First-principles data

formula, symmetry, case, functional, remark, work function [eV]
AuIn2La3MgPt2(110), Amm2, 8.0 Å thin film, r2SCAN+SOC, -, 3.10
BaGa4Pd2Rh(11-20), R-3m, 10.6 Å thin film, r2SCAN+D3(BJ)+SOC, -, 3.77
AlCr4V, -, "(101)-oriented film, thickness ~8 Å, W replacing the outermost Cr atoms", WC, -, 3.61
RhPt4, R-3m, "(0001) surface, 11.2 Å film", r2SCAN+SOC, -, 5.62
AuAsTe, Pnma, "(001) surface, 8.6 Å film", r2SCAN, -, 5.11
TaTi3W4(010), Cmm2, 9.0 Å thin film, r2SCAN+D3(BJ), -, 4.76
CoHf2N2(001), I4/mmm, 5.8 Å thin film, LDA, -, 3.28
CuNb6Ni(100), I4/mmm, 4.6 Å thin film, HISS, -, 4.45
In2Te, -, "(100)-oriented film, ~9 Å thick", HSE06, doubtful, 4.13
CsCl-type GaRh(110), -, 4.2 Å thin film, r2SCAN, -, 4.83
La2Fe2P2N, C2/m, "(110) surface, 10.4 Å film", r2SCAN+rVV10, -, 2.17
Ta4Nb, I4/m, "(001) surface, 8.2 Å film", HSE06, -, 3.63
Al6CuRu3(010), Amm2, 6.5 Å thin film, PBEsol, -, 4.70
Co4FeNi8(110), C2/m, 9.5 Å thin film, r2SCAN, -, 4.42
CoMoRu4(11-20), P-6m2, 8.1 Å thin film, vdW-DF2, -, 4.26
Mn4Nb5W(110), P4/mmm, 4.3 Å thin film, HSE06, -, 4.37